First-principles data

| Crystal | Symmetry | Case | Method | Remark | Energy of substitution [eV] |
|---|---|---|---|---|---|
| ordered Ta0.375Nb0.625P | Amm2 | Ti_Nb (site 3 of 4), 1/10 substitution | PET-MAD-S 1.6+D3(BJ) (machine-learned potential) | - | -0.50 |
| Ag3Al | C2/m | Pb_Al, 1/8 substitution | r2SCAN | - | 0.82 |
| rutile VO2 | P42/mnm | Y_V, 1/8 substitution | PBEsol | - | -1.71 |
| YAg5Al7 | C2 | Cd_Al (next to 6 Ag, 7 Al and 1 Y), 1/14 substitution | r2SCAN | - | 0.04 |
| In2GaP3 | Pmm2 | Sb substituting for P (site 4 of 4), 1 in 12 | HSE06 | doubtful: it includes the strain energy of another functional's geometry | 0.79 |
| Nb5Sn | C2/m | Sb_Sn, 1/4 substitution | HSE06 | - | -0.36 |
| Ni8In2P | P4/mmm | S_P, 1/4 substitution | SG4 | doubtful: it includes the strain energy of another functional's geometry | 0.79 |
| ordered TaAs0.4P0.6 | P-6m2 | B_P (site 2 of 2), 1/9 substitution | r²SCAN+SOC | doubtful: it includes the strain energy of another functional's geometry | 2.52 |
| Cu3Nb2O8 | P-1 | B atom occupying a Cu lattice site (site 1 of 2), 1 in 6 | HSE06 | not the ground state; doubtful: it includes the strain energy of another functional's geometry | -2.40 |
| ZrPtSi | P31m | Bi_Si (next to 3 Pt and 6 Zr), 1/9 substitution | optB88-vdW | doubtful: it includes the strain energy of another functional's geometry | 2.62 |
| TaPt2 | I4/mmm | Al substituting for Pt, 1 in 18 | SOGGA11 | doubtful: it includes the strain energy of another functional's geometry | 0.05 |
| Mn4As6S3 | R3m | Ge_As (site 2 of 4), 1/12 substitution | SevenNet-l3i5 (machine-learned potential) | - | -0.10 |
| ordered In0.125Al0.875N | Pm | P_N (site 2 of 8), 1/16 substitution | PBEsol | - | 3.12 |
| SiC | P3m1 | Se substituting for C (site 5 of 5), 1 in 20 | r²SCAN-L | - | 4.09 |
| Cs2NaFeBr6 | I4/mmm | Ba_Cs, 1/6 substitution | r²SCAN+rVV10 | not the ground state | -2.27 |
| Co3Ni3Si4 | Pmm2 | Au_Ni (next to 2 Co, 3 Ni and 6 Si), 1/12 substitution | PBEsol | - | 0.95 |
| GeSi5C5Sn | P3 | N_C (site 2 of 3), 1/30 substitution | PBEsol | - | 0.06 |
| MgC2 | P42/mnm | Ag_Mg, 1/16 substitution | LDA | doubtful: it includes the strain energy of another functional's geometry | 3.65 |
| BaZnSe2 | P42/m | Ga_Zn, 1/8 substitution | r2SCAN | - | 1.55 |
| Co2HfSi2 | I4/mmm | Al_Si, 1/10 substitution | r²SCAN+SOC | doubtful: it includes the strain energy of another functional's geometry | 1.10 |
| MnCu2Ga | P4/mmm | Pb_Ga, 1/8 substitution | SevenNet-l3i5 (machine-learned potential) | - | 1.63 |
| PoSe3 | Im-3m | Ag_Po, 1/16 substitution | PET-MAD-S 1.6 (machine-learned potential) | - | -1.65 |
| RhGaSe3 | - | Zn substituting for Ga in a sheet, 1 in 4 | PET-OMat-S (machine-learned potential) | - | 0.49 |
| GaAl3As2Sb2 | P-4m2 | Si_Ga, 1/4 substitution | r2SCAN | - | 1.72 |
| Fr2LuAgBr6 | I4/mmm | S_Br, 1/18 substitution | PBEsol | - | 2.44 |
| ordered Sn0.2Ge0.6Si0.2 | Cm | As_Ge (site 4 of 6), 1/18 substitution | HSE06 | doubtful: it includes the strain energy of another functional's geometry | 0.76 |
| HfRu3C | Pm-3m | F substituting for C, 1 in 8 | PBEsol | - | 3.79 |
| LaCo2BP | I4mm | K_La, 1/5 substitution | r²SCAN+SOC | - | 2.44 |
| Rb2ZnAsH | P21/m | Al_Zn, 1/6 substitution | PBEsol | - | 0.57 |
| zinc blende InP | F-43m | Sc_In, 1/16 substitution | WC | doubtful: it includes the strain energy of another functional's geometry | -1.24 |
| HfTaSnS6 | P3m1 | Se_S (site 3 of 6), 1/24 substitution | HSE06+D3(BJ) | - | 0.41 |
| La5Cu2Bi | I4/mcm | Ba_La (12-fold site), 1/20 substitution | PBEsol | - | 0.31 |